{"formula": "GdY3Cu2O8", "sg": "Amm2, #38", "case": "-2% [010] uniaxial strain", "xc": "DFT-PBEsol", "density of states within about 0.4 eV of the Fermi level [states/eV per atom]": 0.114, "spin polarisation near the Fermi level [%]": 6.34, "largest spin moment on one atom [μB]": 6.834, "energy relative to the unstrained cell [meV/atom]": 5.354, "uniaxial stress, positive in tension [GPa]": -7.053}
{"formula": "CaZn7O12", "sg": "Im-3, #204", "case": "+1% equibiaxial strain in (001)", "xc": "vdW-DF2", "density of states within about 0.4 eV of the Fermi level [states/eV per atom]": 0.837}
{"formula": "CoRh3Cu4Al8", "sg": "Imm2, #44", "case": "+0.75% equibiaxial strain in (001)", "xc": "hybrid DFT (HSE06)", "density of states within about 0.4 eV of the Fermi level [states/eV per atom]": 0.084}
{"formula": "ordered InP0.375Sb0.625", "sg": "C222, #21", "xc": "hybrid DFT (HSE06)", "density of states within about 0.4 eV of the Fermi level [states/eV per atom]": 0.355}
{"formula": "NbNiPt", "sg": "Pma2, #28", "case": "keeping the NbCuNi lattice", "xc": "SOGGA", "density of states within about 0.4 eV of the Fermi level [states/eV per atom]": 1.063}
{"formula": "B5Al3PSb7", "sg": "Pmm2, #25", "case": "-2.4% uniaxial deformation along [100], cell otherwise fixed", "xc": "vdW-DF2", "density of states within about 0.4 eV of the Fermi level [states/eV per atom]": 0.087}
{"formula": "Ba3La6CoCu2", "sg": "P-31m", "case": "P-31m order with 67% unlike pairs", "xc": "r2SCAN+rVV10", "density of states within about 0.4 eV of the Fermi level [states/eV per atom]": 1.456}
{"formula": "Ag12Sn2BiAs", "sg": "I4/mmm", "xc": "BEEF-vdW", "density of states within about 0.4 eV of the Fermi level [states/eV per atom]": 0.291}
{"formula": "Cs2CrClBr5", "sg": "I4mm", "case": "no spin", "xc": "DFT (r2SCAN)", "density of states within about 0.4 eV of the Fermi level [states/eV per atom]": 0.919, "energy relative to the ferromagnetic start [meV per Cr atom]": 1740}
{"formula": "GaTeS", "sg": "P21/c, #14", "xc": "DFT (LDA)", "remark": "doubtful", "density of states within about 0.4 eV of the Fermi level [states/eV per atom]": 0.198}
{"formula": "AuGaF5", "sg": "P4/n", "xc": "r2SCAN+D3(BJ)", "remark": "doubtful: differences from other cells or methods may come from unequal k-meshes, smearings or other settings", "density of states within about 0.4 eV of the Fermi level [states/eV per atom]": 0.138}
{"formula": "Ba5Sr3Ca2Zn2", "sg": "I4mm", "case": "I4mm order with 53% unlike pairs", "xc": "DFT (r2SCAN)", "density of states within about 0.4 eV of the Fermi level [states/eV per atom]": 1.237, "energy relative to the Imm2 order [meV/atom]": 8.824}
{"formula": "CoRh2Se2S2", "sg": "Imma, #74", "xc": "hybrid DFT (HSE06)", "density of states within about 0.4 eV of the Fermi level [states/eV per atom]": 0.472}
{"formula": "ZrFe2Pd9", "sg": "P4/mmm, #123", "xc": "TASK", "density of states within about 0.4 eV of the Fermi level [states/eV per atom]": 0.515, "spin polarisation near the Fermi level [%]": -25.64, "largest spin moment on one atom [μB]": 3.704}
{"formula": "C18H10F2N2O4", "sg": "P-1", "case": "at 1 GPa", "xc": "DFT (LDA)", "density of states within about 0.4 eV of the Fermi level [states/eV per atom]": 0.075}
{"formula": "NpNi2Ge2", "sg": "I4/mmm, #139", "xc": "HLE17", "density of states within about 0.4 eV of the Fermi level [states/eV per atom]": 1.036, "largest spin moment on one atom [μB]": 4.281}
{"formula": "Sr2LaFe3O9", "sg": "P-3m1, #164", "expt.": "Sr2LaFe3O9 (phase not stated): ordered moment 2.8 μB (for Fe, Fe5+ site, charge-ordered state, approximate, neutron diffraction)", "xc": "DFT (r2SCAN)", "density of states within about 0.4 eV of the Fermi level [states/eV per atom]": 0.222, "spin polarisation near the Fermi level [%]": -10.26, "largest spin moment on one atom [μB]": 3.494}
{"formula": "Ag3CuBr8", "sg": "R-3m, #166", "case": "at 4 GPa", "xc": "DFT (LDA)", "density of states within about 0.4 eV of the Fermi level [states/eV per atom]": 0.713}
{"formula": "TiPt3S3Te4Se", "sg": "Cm, #8", "case": "+2.4% equibiaxial strain in (100), other strain components zero", "xc": "rev-vdW-DF2", "density of states within about 0.4 eV of the Fermi level [states/eV per atom]": 0.338, "energy relative to the unstrained cell [meV/atom]": 12.36, "mean in-plane stress, positive in tension [GPa]": 3.510}
{"formula": "TaVSi6C8", "sg": "Pm", "case": "+1.5% uniaxial strain along [100]", "xc": "LAK", "density of states within about 0.4 eV of the Fermi level [states/eV per atom]": 0.171, "spin polarisation near the Fermi level [%]": 10.81, "largest spin moment on one atom [μB]": 0.955}
{"formula": "SrRh6Sn3As", "sg": "P-6m2, #187", "xc": "optB86b-vdW", "density of states within about 0.4 eV of the Fermi level [states/eV per atom]": 0.455}
{"formula": "Mo3Co4Ni5", "sg": "P4/mmm, #123", "case": "-0.75% [110] uniaxial strain", "xc": "DFT (LDA)", "density of states within about 0.4 eV of the Fermi level [states/eV per atom]": 1.291}
{"formula": "InGaSe2", "sg": "Imma", "xc": "DFT-PBEsol", "density of states within about 0.4 eV of the Fermi level [states/eV per atom]": 0.364, "highest zone-centre vibration of the computed cell [cm⁻¹]": 159.7, "energy relative to the P4/mmm order [meV/atom]": -5.399}
{"formula": "mu-Ta7Co6", "xc": "DFT-PBEsol", "density of states within about 0.4 eV of the Fermi level [states/eV per atom]": 1.043}
{"formula": "Ga2Al6P6BiSb", "sg": "Cm, #8", "xc": "DFT (r2SCAN)", "remark": "doubtful: the average over energy may be far from the value at the Fermi level itself, and can even change the other way", "density of states within about 0.4 eV of the Fermi level [states/eV per atom]": 0.069}
{"formula": "RbNiSe2", "sg": "C2/c", "xc": "DFT-PBEsol", "density of states within about 0.4 eV of the Fermi level [states/eV per atom]": 0.735}
{"formula": "ThBi", "sg": "R-3m", "xc": "WC", "density of states within about 0.4 eV of the Fermi level [states/eV per atom]": 1.127}
{"formula": "Ba3Sc2Cr2As2O5", "sg": "I4/mmm", "case": "-3% biaxial strain in the (100) plane", "xc": "r2SCAN-L", "density of states within about 0.4 eV of the Fermi level [states/eV per atom]": 0.280, "largest spin moment on one atom [μB]": 3.140}
{"formula": "Ni3GeTe2", "sg": "P63/mmc, #194", "xc": "DFT (LDA)", "density of states within about 0.4 eV of the Fermi level [states/eV per atom]": 0.585}
{"formula": "V12GeAs3", "sg": "Fm-3, #202", "xc": "vdW-DF3-opt2", "density of states within about 0.4 eV of the Fermi level [states/eV per atom]": 0.995}
{"formula": "Pt4ZnO8", "sg": "R-3m, #166", "xc": "WC", "density of states within about 0.4 eV of the Fermi level [states/eV per atom]": 0.417}
{"formula": "ZrSnSi6C4Ge4", "sg": "Amm2, #38", "xc": "optB86b-vdW", "density of states within about 0.4 eV of the Fermi level [states/eV per atom]": 0.277}